Computed values

Within LDA, orthorhombic YZr2Ni3Al3 (space group Imm2) (+2.4% isotropic strain within the (001) plane) is found to have a density of states within about 0.4 eV of the Fermi energy of 0.640 states/eV per atom.
W3ReS8 (space group Pmm2) was studied in PBE, where its density of states within about 0.4 eV of the Fermi energy equals 0.224 states/eV per atom.
Within PBE, monoclinic ZrTa2C3 (space group P2/m) is found to have a density of states within about 0.4 eV of the Fermi energy of 0.292 states/eV per atom.
monoclinic TaMo3S7Te (space group Cm) (-1.5% biaxial strain parallel to (100), zero out-of-plane strain) was studied in PBE+D3(BJ) (remark: doubtful), where its density of states within about 0.4 eV of the Fermi energy equals 0.275 states/eV per atom.
trigonal In6Sb5N (space group P31m) (-3.6% biaxial strain parallel to (0001), zero out-of-plane strain) was studied in SCAN, where its density of states within about 0.4 eV of the Fermi energy equals 0.094 states/eV per atom.
Within LDA, monoclinic CrPdOSe (space group Pm) (+1.6% [001] uniaxial strain) is found to have a density of states within about 0.4 eV of the Fermi energy of 0.659 states/eV per atom, a largest on-site spin moment of 1.699 μ_B, an energy difference ΔE with respect to the unstrained lattice of 2.044 meV atom⁻¹ and an applied uniaxial stress (σ > 0 for tension) of 3.264 GPa.
pyrite-type iridium ditelluride (+3% [111] uniaxial strain) was studied in PBEsol, where its density of states within about 0.4 eV of the Fermi energy equals 0.669 states/eV per atom.
orthorhombic Zr5TiN6 (space group Pmmm) (-1% isotropic strain within the (001) plane) was studied in rSCAN, where its density of states within about 0.4 eV of the Fermi energy equals 0.342 states/eV per atom.
Within LDA+U, rhombohedral Li3Os3PdO8 (space group R-3m) (remark: doubtful: differences from other cells or methods may come from unequal k-meshes, smearings or other settings) is found to have a density of states within about 0.4 eV of the Fermi energy of 0.621 states/eV per atom, an electron spin polarization in an energy window around EF of -11.88 % and a largest on-site spin moment of 0.943 μ_B.
Within r2SCAN, TaNbSSe3 (space group P3m1) (+3% biaxial strain in the (0001) plane) (remark: doubtful) is found to have a density of states within about 0.4 eV of the Fermi energy of 0.682 states/eV per atom.
monoclinic ZrMoN2 (space group C2/m) (-0.8% isotropic strain within the (001) plane) was studied in PBEsol (remark: doubtful: the average over energy may be far from the value at the Fermi level itself, and can even change the other way), where its density of states within about 0.4 eV of the Fermi energy equals 0.396 states/eV per atom.
Within PBE, monoclinic MnSeTe (space group P21/c) is found to have a density of states within about 0.4 eV of the Fermi energy of 0.659 states/eV per atom, an electron spin polarization in an energy window around EF of 9.79 % and a largest on-site spin moment of 3.301 μ_B.